At the HSE06 hybrid DFT level, a Ti substitutional on Hf paired with a Sr substitutional on Hf in HZO in Pc (spin-1/2 center of approximate C1 symmetry in the -1 charge state, polar o-phase, Hf and Zr ordered on alternate (001) planes) (remark: this charge is never the stable one) shows a net spin on all the Hf atoms of -0.02 electrons, a net spin on all the O atoms of 1.00 electrons, a net spin on all the Sr atoms of 0.02 electrons, a net spin on all the Ti atoms of 0.00 electrons and a net spin on all the Zr atoms of -0.01 electrons.